Simulation summary

Within rev-vdW-DF2, the reaction Ru(C6H6)(chd)* + O* → Ru(cyclo[CH2CHCHCHCHCH])(C6H6)* + OH* on Ru(10-11) (chd: 1,3-cyclohexadiene) is found to have a carbon-hydrogen distance in the activated complex (bond being broken) of 1.41 Å, a H-O separation at the saddle point for the nascent bond of 1.23 Å, a magnitude of the TS imaginary frequency with the slab atoms held fixed of 1369 cm⁻¹, a net Bader charge on the adsorbate in the activated complex of -0.91 e and a ΔZPE‡ (forward) of -0.23 eV.
Within rev-vdW-DF2, cyclo[CH(CH3)CH2CH2CH2CH2]* → cyclo[C(CH3)CH2CH2CH2CH2]* + H* on Rh(100) is found to have a carbon-hydrogen distance in the activated complex (bond being broken) of 1.51 Å, a magnitude of the TS imaginary frequency with the slab atoms held fixed of 807 cm⁻¹, a net Bader charge on the adsorbate in the activated complex of 0.02 e and a ΔZPE‡ (forward) of -0.16 eV.
the reaction Ir(cod)(Cp)* → Ir(cyclo[CCHCHCHCH])(cod)* + H* on Ir(111) precovered with 5.6 NH per nm² (1.61 nm² cell, cod: 1,5-cyclooctadiene) was studied in rev-vdW-DF2 (remark: the layer has a lower arrangement that the search missed; the layer rearranges into a lower form than its reference; the search may have missed a lower arrangement of the layer), where its carbon-hydrogen distance in the activated complex (bond being broken) equals 1.50 Å, its magnitude of the TS imaginary frequency with the slab atoms held fixed equals 725 cm⁻¹, its net Bader charge on the adsorbate in the activated complex equals -0.12 e and its ΔZPE‡ (forward) equals -0.17 eV.